Simulation summary

Formula & Space group & Case & Functional & Remark & Result \\
\hline
Ba$_3$LaInS$_6$ & R$\bar{3}$c, #167 & for T = 300 K & r²SCAN+rVV10 & - & frequency below which heat is carried (50%) 35 cm-1; frequency below which heat is carried (90%) 122 cm-1 \\
Bi$_3$O$_2$Se$_3$ & I4/mmm, #139 & electron transport & r²SCAN with spin–orbit coupling & The undoped crystal's own electrons and holes change the coefficient by 10 μV/K or more up to 10¹⁸ per cm³ at 300 K, up to 10¹⁹ at 600 K and up to 10²⁰ at 900 K, and the second set's often at heavier doping and lower temperature too. Those values hang on the gap, and on giving electrons and holes the same relaxation time. r2SCAN usually makes a gap too narrow. HSE06 gives these bands a gap of 0.38 eV & Seebeck coefficient at 600 K (doping 1e+18 per cm³) -144 μV/K; Seebeck coefficient at 600 K (doping 1e+19 per cm³) -152 μV/K; Seebeck coefficient at 600 K (doping 1e+20 per cm³) -96 μV/K \\
MnSc$_2$SnO$_6$ & R3, #146 & - & r²SCAN+U and HSE06 & - & static dielectric constant 15.3 \\
BaAg$_2$SiSeS$_3$ & P1, #1 & electron transport & r²SCAN with spin–orbit coupling & - & Seebeck coefficient at 600 K (doping 1e+18 per cm³) -427 μV/K; Seebeck coefficient at 600 K (doping 1e+19 per cm³) -236 μV/K; Seebeck coefficient at 600 K (doping 1e+20 per cm³) -96 μV/K \\
CsAuO & I4/mmm, #139 & for T = 300 K & r²SCAN+rVV10 & - & lattice thermal conductivity within one 100 nm grain (a) 1.0 W/(m K); lattice thermal conductivity within one 100 nm grain (b) 1.0 W/(m K); lattice thermal conductivity within one 100 nm grain (c) 1.5 W/(m K) \\
ZrSe2 & P63mc & - & r²SCAN and r²SCAN+rVV10 & - & largest Pockels coefficient 3.75 pm/V; largest n3r 57.2 pm/V; largest n3r over the permittivity along the field 8.19 pm/V \\
RbMn2Cl5 & Cmcm & at 300 K & r²SCAN+U+rVV10 & - & frequency below which heat is carried in 100 nm grains (50%) 41 cm-1; frequency below which heat is carried in 100 nm grains (90%) 127 cm-1 \\
Cu$_3$TaTe$_3$Se & R3m, #160 & - & r²SCAN and r²SCAN+rVV10 & - & largest Pockels coefficient 1.46 pm/V; largest n3r 36.0 pm/V; largest n3r over the permittivity along the field 4.11 pm/V \\